First-principles data

(0001) surface of fluorinated α-Al2O3, 15.3 F atoms/nm², reaction Al* + F* + HBr(g) → AlBr* + HF(g) at a top Al atom (originally bonded to 3 O and 3 F), surface unit cell of 1.37 nm²
functional: r2SCAN+rVV10
remark: not checked against measurements
reaction energy for uptake of the ligand: 1.44 eV

α-AlF3(01-12) at its fivefold-coordinated site, reaction Al(Me2amd)* + F* + H(Me2amd)(g) → Al(Me2amd)2* + HF(g) (Me2amd = N,N'-dimethylacetamidinate) at a top Al atom (originally bonded to 5 F), surface unit cell of 1.92 nm²
functional: HSE06-D3(BJ)//r2SCAN+rVV10
remark: not checked against measurements; a state may be metastable
reaction energy for uptake of the ligand: 1.90 eV

HfF4(100), reaction Hf(NMe2)3* + F* + HNMe2(g) → Hf(NMe2)4* + HF(g) at a top Hf atom (originally bonded to 6 F), surface unit cell of 1.52 nm²
functional: RPBE//r2SCAN+rVV10
remark: not checked against measurements; a state may be metastable
reaction energy for uptake of the ligand: 0.44 eV

fluorinated (10-10)-oriented wurtzite ZnO, fluorine areal density 11.9×10¹⁴ cm⁻², reaction ZnBr* + F* + HBr(g) → ZnBr2* + HF(g) at a top Zn atom (originally bonded to 4 F and 1 O), surface unit cell of 1.34 nm²
functional: ωB97M-V//r2SCAN+rVV10
remark: not checked against measurements; a state may be metastable; the surface is metastable, as it has a lower form
reaction energy for uptake of the ligand: -0.55 eV

amorphous HfO2 with 6.7 F per nm², reaction Hf* + F* + H(Me2amd)(g) → Hf(Me2amd)* + HF(g) (Me2amd = N,N'-dimethylacetamidinate) at a top Hf atom (originally bonded to 5 F and 1 O), 1.19 nm² cell
functional: HSE06-D3(BJ)//r2SCAN+rVV10
remark: not checked against measurements; one patch of a glass that a learned potential made; the surface is metastable, as it has a lower form
reaction energy for uptake of the ligand: -0.11 eV

fluorinated (-111) facet of m-ZrO2 carrying 18.0 F per square nanometre, reaction Zr(NMe2)2* + F* + HNMe2(g) → Zr(NMe2)3* + HF(g) at a top Zr atom (originally bonded to already come out onto the surface, 6.4 Å from its site, and has 6 F), for a reconstructed variant of the surface, lateral cell area 1.33 nm²
functional: HSE06-D3(BJ)//r2SCAN+rVV10
remark: not checked against measurements; includes a rearrangement of the surface; the surface has many rebuilt forms, and lower ones may exist; the surface is metastable, as it has a lower form
reaction energy for uptake of the ligand: 1.32 eV

β-phase ZrF4(-111), reaction Zr* + F* + SiCl4(g) → ZrCl* + SiFCl3(g) at a top Zr atom (originally bonded to 6 F), surface unit cell of 1.80 nm²
functional: r2SCAN+rVV10
remark: not checked against measurements
reaction energy for uptake of the ligand: -0.27 eV

amorphous HfF4, reaction Hf* + F* + Si(CH3)3(OCH3)(g) → Hf(OCH3)* + SiF(CH3)3(g) at a top Hf atom (originally bonded to 6 F), surface unit cell of 1.39 nm²
functional: HSE06-D3(BJ)//r2SCAN+rVV10
remark: not checked against measurements; one site of one small amorphous model
reaction energy for uptake of the ligand: -0.54 eV

InF3(01-12), reaction In(NMe2)* + F* + HNMe2(g) → In(NMe2)2* + HF(g) at a top In atom (originally bonded to 6 F), 1.17 nm² cell
functional: ωB97M-V//r2SCAN+rVV10
remark: not checked against measurements
reaction energy for uptake of the ligand: 0.78 eV

ScF3(100), fivefold site, reaction Sc* + CO(g) → Sc(CO)* at a top Sc atom (originally bonded to 5 F), surface unit cell of 1.62 nm²
functional: HSE06-D3(BJ)//r2SCAN+rVV10
remark: not checked against measurements
reaction energy for uptake of the ligand: -0.64 eV

SrF2(111), reaction Sr(acac)* + F* + Sn(acac)2(g) → Sr(acac)2* + SnF(acac)(g) at a top Sr atom (originally bonded to 7 F), surface unit cell of 1.29 nm²
functional: r2SCAN+rVV10
remark: not checked against measurements; crowded by its periodic images
reaction energy for uptake of the ligand: -0.03 eV